DFT-r2SCAN run on Sr2YRh4Sn3 (space group P-4m2) finished: DOS at the Fermi level = 0.48 per eV per atom
DFT-r2SCAN run on Ba4MgO12Sb3 (space group Im-3m) finished: electric field gradient Vzz at Ba = -3.06 ×10²¹ V/m², ηQ(Ba) = 0.00, magnitude of e²qQ/h at the Ba site = 17.4 MHz, highest-frequency Ba NQR line = 8.72 MHz, electric field gradient Vzz at Mg = 0.00 ×10²¹ V/m², electric field gradient Vzz at Sb = -19.0 ×10²¹ V/m²